| Compound | Case | Functional | Remark | Initial-state contribution to the O 1s binding energy shift from the average over O atoms in the defect-free film [eV] | ΔEB(O 1s, initial state) with respect to the same site in the defect-free cell [eV] |
|---|---|---|---|---|---|
| amorphous In-Zn oxide (In:Zn = 1:5) | O atom (bonded to 1 In and 3 Zn; 2.81 Å from the defect) (the lower in shift of 2 such) at an O vacancy holding one H (charge -1; as H on metal; the missing O was bonded to 1 In and 3 Zn; nearest metals Zn at 1.8 Å, Zn at 2.2 Å, In at 2.3 Å, Zn at 2.5 Å and Zn at 3.1 Å) | r2SCAN meta-GGA | not checked against measurements; a learned potential made the glass; it may ionize in a larger cell; metals trap two of the electrons, and in HSE06 such forms are almost never as stable as charge +1; without the cell's charged background, about 0.2 eV higher per unit of positive charge; with the core hole its sign may differ | -0.06 | -0.14 |
| amorphous InGaZnO4 (cooled at 270 K/ps) | O atom (bonded to 3 Ga and 1 Zn; to 3 Ga without the defect; 3.79 Å from the defect) at an O vacancy (charge 0; the missing O was bonded to 1 In, 2 Ga and 1 Zn; nearest metals In at 1.2 Å, Ga at 1.7 Å, Ga at 2.3 Å, Zn at 2.6 Å and In at 3.6 Å) | r2SCAN meta-GGA | not checked against measurements; a learned potential made the glass; with the core hole its sign may differ | 0.02 | -0.10 |
| amorphous In-Ga-Zn oxide (In:Ga:Zn = 1:3:2) | O atom (of a hydroxyl; neighbours Zn at 2.00 Å (which has 4 O), Zn at 2.06 Å (4 O), In at 2.26 Å (5 O); H at 1.000 Å; 1.0 Å from the defect) at interstitial H (charge +1; as a hydroxyl; nearest metals Zn at 2.5 Å, In at 2.5 Å, Ga at 2.5 Å, Zn at 2.6 Å and In at 2.7 Å) | r2SCAN meta-GGA | not checked against measurements; a learned potential made the glass; without the cell's charged background, about 0.2 eV higher per unit of positive charge; with the core hole its sign may differ | 0.78 | 1.40 |
| In-Ga-Zn oxide (amorphous, 5:1:6 metal atomic ratio) | O atom (bonded to 1 In and 3 Zn; to 2 In and 2 Zn without the defect; 3.14 Å from the defect) at an O vacancy holding one H (charge -1; as H on metal; the missing O was bonded to 2 In and 2 Zn; nearest metals In at 1.6 Å, In at 1.9 Å, In at 2.5 Å, Zn at 2.5 Å and Zn at 2.8 Å) | r2SCAN meta-GGA | not checked against measurements; a learned potential made the glass; it may ionize in a larger cell; metals trap two of the electrons, and in HSE06 such forms are almost never as stable as charge +1; includes a lasting rearrangement of the glass; without the cell's charged background, about 0.2 eV higher per unit of positive charge; with the core hole its sign may differ | -0.28 | -0.16 |
| a-InGaO (In:Ga = 1:1) | O atom (bonded to 2 In and 1 Ga; 3.73 Å from the defect) at an O vacancy holding one H (charge -1; as H on metal; the missing O was bonded to 3 In and 1 Ga; nearest metals Ga at 1.7 Å, In at 1.8 Å, In at 2.5 Å, Ga at 3.6 Å and Ga at 3.7 Å) | r2SCAN meta-GGA | not checked against measurements; a learned potential made the glass; metals trap two of the electrons, and in HSE06 such forms are almost never as stable as charge +1; without the cell's charged background, about 0.2 eV higher per unit of positive charge; with the core hole its sign may differ | -0.18 | -0.41 |
| In-Ga-Zn oxide (amorphous, 2:1:1 metal atomic ratio) | O atom (bonded to 3 In and 1 Ga; to 2 In and 1 Ga without the defect; 2.83 Å from the defect) at interstitial H (charge -1; as H on metal; nearest metals Ga at 1.6 Å, In at 2.1 Å, Ga at 2.9 Å, Ga at 3.3 Å and Ga at 3.7 Å) | r2SCAN meta-GGA | not checked against measurements; a learned potential made the glass; usually not the lowest form at this charge; includes a lasting rearrangement of the glass; without the cell's charged background, about 0.2 eV higher per unit of positive charge; with the core hole its sign may differ | 0.40 | -0.03 |
| a-InZnO (In:Zn = 1:3) | O atom (bonded to 3 Zn; to 4 Zn without the defect; 3.09 Å from the defect) at an O vacancy (charge +2; the missing O was bonded to 4 Zn; nearest metals Zn at 2.4 Å, Zn at 2.5 Å, Zn at 2.6 Å, Zn at 2.6 Å and Zn at 3.3 Å) | r2SCAN meta-GGA | not checked against measurements; a learned potential made the glass; includes a lasting rearrangement of the glass; without the cell's charged background, about 0.2 eV higher per unit of positive charge; with the core hole its sign may differ | -0.24 | -0.14 |
| In-Ga-Zn oxide (amorphous, 2:3:1 metal atomic ratio) | O atom (bonded to 2 In and 1 Ga; 3.27 Å from the defect) at interstitial H (charge +1; as a hydroxyl; nearest metals Ga at 2.4 Å, Ga at 2.5 Å, Ga at 2.8 Å, Ga at 2.8 Å and In at 3.2 Å) | r2SCAN meta-GGA | not checked against measurements; a learned potential made the glass; without the cell's charged background, about 0.2 eV higher per unit of positive charge; with the core hole its sign may differ | 0.07 | 0.22 |
| In-Ga-Zn oxide (amorphous, 3:1:2 metal atomic ratio) | O atom (bonded to 2 In and 1 Zn; to 2 In and 2 Zn without the defect; 2.75 Å from the defect) at interstitial H (charge +1; as a hydroxyl; nearest metals Zn at 2.3 Å, Zn at 2.4 Å, In at 2.6 Å, In at 2.6 Å and In at 2.8 Å) | r2SCAN meta-GGA | not checked against measurements; a learned potential made the glass; without the cell's charged background, about 0.2 eV higher per unit of positive charge; with the core hole its sign may differ | -0.17 | -0.75 |
| In-Ga-Zn oxide (amorphous, 2:2:1 metal atomic ratio) | O atom (bonded to 2 In and 1 Ga; 3.63 Å from the defect) at interstitial H (charge -1; as a hydroxyl; nearest metals In at 2.6 Å, Ga at 2.7 Å, In at 2.8 Å, In at 2.9 Å and In at 2.9 Å) | r2SCAN meta-GGA | not checked against measurements; a learned potential made the glass; the structure isn't a minimum in HSE06; metals trap two of the electrons, and in HSE06 such forms are almost never as stable as charge +1; includes a lasting rearrangement of the glass; without the cell's charged background, about 0.2 eV higher per unit of positive charge; with the core hole its sign may differ | -0.01 | -0.01 |
| In-Ga-Zn oxide (amorphous, 1:3:6 metal atomic ratio) | O atom (bonded to 2 Ga and 1 Zn; 2.09 Å from the defect) at interstitial H (charge -1; as a hydroxyl; nearest metals Ga at 2.4 Å, Zn at 2.5 Å, Zn at 2.6 Å, Zn at 2.7 Å and Ga at 2.9 Å) | r2SCAN meta-GGA | not checked against measurements; a learned potential made the glass; metals trap two of the electrons, and in HSE06 such forms are almost never as stable as charge +1; includes a lasting rearrangement of the glass; without the cell's charged background, about 0.2 eV higher per unit of positive charge; with the core hole its sign may differ | 0.14 | 0.33 |
| amorphous In-Zn oxide (In:Zn = 5:1) | O atom (neighbours Zn at 2.00 Å (which has 4 O), In at 2.06 Å (4 O), In at 2.18 Å (6 O), In at 2.33 Å (6 O); 3.22 Å from the defect) at an O vacancy (charge 0; the missing O was bonded to 3 In and 1 Zn; nearest metals In at 1.8 Å, Zn at 2.4 Å, In at 2.6 Å, In at 2.7 Å and In at 3.0 Å) | r2SCAN meta-GGA | not checked against measurements; a learned potential made the glass; it may ionize in a larger cell; with the core hole its sign may differ | 0.64 | 0.50 |